Computed values

| compound | symmetry | theory | theoretical width of the largest electronic gap close to EF [eV] | theoretical occupied-unoccupied gap [eV] |
|---|---|---|---|---|
| PZT 50/50 | I4mm | HSE | 3.437 | 3.437 |